DFT results

Q: What does r²SCAN+rVV10 give for a vacuum-separated HfO$_{2}$ (010) slab containing 6 cation planes and constructed from the antipolar orthorhombic structure (space group Pbca) (hkl for a 10.0 × 5.2 × 5.0 Å cell, ε$_{biax}$ = +3%, bare) (remark: not checked against measurements)?
A: The in-plane normal stress of the equally strained bulk along the 5.19 Å lattice vector (positive in tension) is 13.51 GPa, the in-plane stress σ orthogonal to the 5.19 Å cell vector (bulk reference at the same strain, + tensile, − compressive) is 12.53 GPa, the magnitude of the in-plane shear stress along the 5.19 Å cell edge in the bulk crystal at the same strain is 0.00 GPa, the surface stress f along the 5.19 Å cell axis (f > 0 for tension) is -6.07 N/m, the surface stress f$_{⊥}$ (perpendicular to the 5.19 Å cell edge, positive for tension) is -3.96 N/m and the magnitude of the surface stress f$_{xy}$ (x along the 5.19 Å cell edge) is 1.33 N/m.

Task: estimate the r²SCAN+rVV10 result for a free-standing (011) film of 8 cation layers cut from polar orthorhombic (Pca21) ZrO2 (polar axis c, at -1.5% biaxial strain, bare, faces named by its polarization as cut) (remark: not checked against measurements).
Answer: in-plane normal stress of the equally strained bulk along the 5.19 Å lattice vector (positive in tension) -6.21 GPa, in-plane stress σ orthogonal to the 5.19 Å cell vector (bulk reference at the same strain, + tensile, − compressive) -5.15 GPa and magnitude of the in-plane shear stress along the 5.19 Å cell edge in the bulk crystal at the same strain 0.01 GPa